Formula	Symmetry	System	Functional	Remark	Result	expt.
ScInGaN3	C2	neutral In-on-Ga antisite (site 2 of 2), 36-atom cell	r2SCAN meta-GGA	-	mean outward relaxation of the nearest neighbours around the defect 0.100 Å; largest displacement of a host atom 0.159 Å	-
AgAlSe2	R-3m	(11-20) surface, 3.7 Å film	r2SCAN meta-GGA	-	electron affinity 3.6 eV	-
Sn3Ge6Si	Cm	-	r2SCAN meta-GGA	-	cell length a 13.85 Å; b-axis lattice constant 4.190 Å; cell length c 10.27 Å	-
AlAuMgCa	C2/m	-	r2SCAN meta-GGA	-	electronic DOS in a window of about ±0.2 eV centered on the Fermi energy 0.404 states/eV per atom	-
TiHf3Br10I2	Cm	-	r2SCAN meta-GGA	-	net spin moment 0.1 μ_B/atom	-
Sn4CaSe6	Cmm2	(010)-oriented surface, 8.8 Å film	PBEsol+D3	doubtful: it includes the strain energy of another functional's geometry	surface energy σ 0.5 J/m^2	-
tetragonal lead titanate	-	Si at the Pb position (SiPb), 1 in 8	SG4	-	substitutional energy 0.4 eV	-
GaInAl2Cu4O8	C2/m	-	HSE06 hybrid DFT	-	energy relative to the composition-weighted average of Cu2AlGaO4 and Cu2AlInO4 in their P2/m forms 14.24 meV per atom	-
SnSr4SiO8	F222	-	AM05	-	V/N 17 Å^3/atom	-
AgCoCl3	Cmc21	-	DFT (PBEsol)	not the ground state	net spin moment 0.6 μ_B/atom	-
ordered Bi2S2.5Se0.5	C2/m	(010)-oriented surface, 4.0 Å film	SCAN	-	electron affinity 4.2 eV	-
In3GaTe2Se2	Pm	sheet, 2 layers	rVV10	-	cleaving energy 0.3 J/m^2	-
Co2ErSi2	I4/mmm	-	HSE06 hybrid DFT	-	electronic DOS in a window of about ±0.2 eV centered on the Fermi energy 0.227 states/eV per atom; spin polarisation in the vicinity of the Fermi level 0.55 %; maximum spin magnetic moment on a single atom 3.015 μB	-
Ni3Cr	P4/mmm	Pt at the Ni position (PtNi) (next to 12 Ni), 1 in 27	HSE06 hybrid DFT	-	substitutional energy -0.6 eV	-
InPdMg3	-	thin film exposing the (001) face, about 9 Å thick (on the ordered crystal's own axes)	DFT (PBEsol)	-	electron work function 4.0 eV	-
ramsdellite titanium dioxide	Pnma	(100)-oriented surface, 18.8 Å film	MACE-MPA-0 (machine-learned potential)	-	surface energy σ 0.3 J/m^2	TiO2 (rutile, P42/mnm): mean surface energy 2.2 J/m² (surface enthalpy)
Al4IrCaSi2	P4/mmm	-	HSE12s+SOC	-	electronic DOS in a window of about ±0.4 eV centered on the Fermi energy 0.172 states/eV per atom	-
ordered W0.75Mo0.25C	Imm2	(100)-oriented surface, 5.8 Å film	r2SCAN meta-GGA	-	mean nearest-neighbour distance 2.089 Å; film thickness measured between the outermost atomic centers 4.179 Å; shortest interatomic distance 2.029 Å	-
zinc tantalate (ZnTa2O6)	Imm2	N at the O position (NO) (site 2 of 3), 1 in 24	r2SCAN+D3(BJ)-ATM	-	M_tot per cell 1 μB; maximum spin magnetic moment on a single atom 0.658 μB	-
GaCoZr2	P21/m	(100)-oriented surface, 10.2 Å film	r2SCAN+rVV10	-	electron work function 3.8 eV	-
Al2CuPt3	P4/mmm	-	DFT (PBEsol)	-	lowest ω_opt(Γ) (< 0 if imaginary) 54.39 1/cm	-
L21 AlFeCo2	-	Ge at the Al position (GeAl), 1 in 8	DFT-LDA	doubtful	electronic DOS in a window of about ±0.4 eV centered on the Fermi energy 0.766 states/eV per atom; spin polarisation in the vicinity of the Fermi level -42.33 %	-
ZnLaC	C2/m	Au at the Zn position (AuZn), 1 in 8	HSE06 hybrid DFT	-	electronic DOS in a window of about ±0.4 eV centered on the Fermi energy 0.572 states/eV per atom	-
Mn2LaGeSi	I4mm	(100)-oriented surface, 8.0 Å film	r2SCAN meta-GGA	-	calculated band gap 0.0 eV	-